Calculated properties

compound; system; functional; remark; result
monoclinic HfO2(-111), starting from the bare surface, with 2 Br put in place of O at 0.8 per nm²; recoil ejection of HfBr2 from the surface, kick along the outward normal to the group HfBr2 as a whole with ligands that it shared with its neighbours, which has 5 Hf-O and 3 Br-Hf bonds to the surface and whose Hf lies 1.98 Å below the highest atom, 1.31 nm² cell at 0 K, one trajectory after a recoil of 18.18 eV, the departing fragment being the kicked atoms with any ligands that hung on them, less any that have broken away; r2SCAN molecular dynamics; -; "fragment magnetic moment from atomic-sphere integration, t = 172.42 fs 0.00 Bohr magnetons; fragment magnetic moment from atomic-sphere integration, t = 220.42 fs 0.00 Bohr magnetons; fragment magnetic moment from atomic-sphere integration, t = 283.32 fs 0.00 Bohr magnetons"
rearranged form of amorphous InGaZnO4 with OH, then modified (added HF: 0.9 per nm²); recoil ejection of GaF from the surface, kick along the outward normal to the group GaF as a whole, which has 4 Ga-O bonds to the surface and whose Ga lies 1.70 Å below the highest atom, 1.16 nm² cell at 0 K, one trajectory after a recoil of 13.96 eV, the departing fragment being the kicked atoms with any ligands that hung on them, less any that have broken away; r2SCAN molecular dynamics; a learned potential made the glass; "fragment magnetic moment from atomic-sphere integration, t = 95.8 fs 0.00 Bohr magnetons; fragment magnetic moment from atomic-sphere integration, t = 122.51 fs 0.00 Bohr magnetons; fragment magnetic moment from atomic-sphere integration, t = 148.01 fs 0.00 Bohr magnetons; fragment magnetic moment from atomic-sphere integration, t = 170.51 fs 0.01 Bohr magnetons; fragment magnetic moment from atomic-sphere integration, t = 196.01 fs 0.00 Bohr magnetons"